Simulation summary

We ran r2SCAN on Si1 Te4 Zn2 (Pnma) and found that its K0 is 29 GPa.
We ran r2SCAN on CaHgO2 (R-3m) and found that its K0 is 77 GPa.
We ran r2SCAN on Al1 Co4 Fe3 (P4/mmm) and found that its K0 is 203 GPa.
When MnRh4 (I4/m) is calculated with r2SCAN, the K0 is 230 GPa.
When Zr2Al3C4 (P63/mmc) is calculated with r2SCAN, the K0 is 201 GPa. In experiments on Zr2Al3C4 (P63mc), the bulk modulus is 195 GPa (ceramic).
When Bi1 Cl1 O2 Zn1 (P21/m) is calculated with r²SCAN+rVV10, the K0 is 42 GPa.
When As1 Se4 Te1 (C2/m) is calculated with r²SCAN+D4, the K0 is 34 GPa.
We ran r2SCAN on B4 Dy1 W1 (Pbam) and found that its K0 is 232 GPa.
When Cu1 F7 Ra1 Zn1 (P21/c) is calculated with r²SCAN+U, the K0 is 68 GPa.
When Ta5W4 (I4/mmm) is calculated with r²SCAN+rVV10, the K0 is 250 GPa.
When Cs2P2S6 (Immm) is calculated with r2SCAN, the K0 is 9 GPa.
We ran r2SCAN on pyrite-type NiS2 (Pa-3) and found that its K0 is 94 GPa. Experimentally, it has a bulk modulus of 109 GPa (vaesite, isothermal, linear P-V fit to 4 GPa, static compression).
We ran r2SCAN on Cu2 Gd2 Sn1 (P4/mbm) and found that its K0 is 79 GPa.
When MgRuO4 (P21/c) is calculated with r2SCAN, the K0 is 152 GPa.
When Ba1 Co1 N2 Sr1 (C2/m) is calculated with r2SCAN, the K0 is 44 GPa.
We ran r2SCAN on Cu2 Ge1 Pt5 (Cmmm) and found that its K0 is 225 GPa.
When Fe1 Ga1 Mg1 O4 (P4122) is calculated with r2SCAN, the K0 is 190 GPa.
When AgZnGaSe3 (C2221) is calculated with r2SCAN, the K0 is 61 GPa.
We ran r2SCAN on Na5BiO5 (C2/m) and found that its K0 is 67 GPa.
When Ga2 Ge1 O4 (Ama2) is calculated with r2SCAN, the K0 is 52 GPa.
When NiAs-type manganese monoantimonide (P63/mmc) is calculated with r2SCAN, the K0 is 55 GPa.
When Sr2Pd2Ge (Fdd2) is calculated with r2SCAN, the K0 is 57 GPa.
We ran r2SCAN on Zr5Pb3Te (P63/mcm) and found that its K0 is 102 GPa.
When HfPdCu (I4mm) is calculated with r2SCAN, the K0 is 164 GPa.
When K2Sn2O3 (I213) is calculated with r²SCAN+rVV10, the K0 is 30 GPa.
We ran r2SCAN on Cd1 Mg4 Se5 (R3m) and found that its K0 is 50 GPa.
We ran r2SCAN on Cu1 Pt2 Zr1 (Pmmn) and found that its K0 is 202 GPa.
When As2 Bi1 O8 Y1 (I-4m2) is calculated with r2SCAN, the K0 is 130 GPa.
We ran r2SCAN on Rh5 Sc3 Si2 (P4/mbm) and found that its K0 is 170 GPa.
When Cu1 Ga1 Sr2 (Amm2) is calculated with r2SCAN, the K0 is 32 GPa.
When Ca1 Ni1 O8 P2 Sr1 (P-1) is calculated with r²SCAN+U, the K0 is 86 GPa.
When B2 Mg2 Rh5 V1 (P4/mbm) is calculated with r2SCAN, the K0 is 207 GPa.